Computed values

V$_{2}$F$_{5}$ [C2/c]
functional: r²SCAN+U
maximum local magnetic moment: 2.19 μB
net magnetization: 0.66 T
energy of the lowest non-ferromagnetic order relative to the ferromagnetic state: 3 meV per magnetic atom